r2SCAN meta-GGA run on Y3Ni4Zn4 (Immm, No. 71) finished: interband ε2 (0.5 eV) = 104, interband ε2 (0.75 eV) = 70, interband ε2 (1 eV) = 46, interband ε2 (1.25 eV) = 35, interband ε2 (1.5 eV) = 29, interband ε2 (2 eV) = 21
r2SCAN meta-GGA run on Ti4Mo3 (C2/m, No. 12) finished: volume = 16 Å³ per atom
r2SCAN meta-GGA run on MoCrP2 (Imm2, No. 44) finished: calculated band gap = 0.0 eV
r2SCAN meta-GGA run on Sr2Pt4GeAs3 (P-4m2, No. 115) finished: electrons per atom (filled shells, Pt 5d) = 9.0, band centre from the Fermi level (filled shells, Pt 5d) = -3.67 eV, electrons per atom (filled shells, Ge 4s) = 1.6, band centre from the Fermi level (filled shells, Ge 4s) = -8.79 eV, electrons per atom (filled shells, Ge 4p) = 2.9, band centre from the Fermi level (filled shells, Ge 4p) = -3.62 eV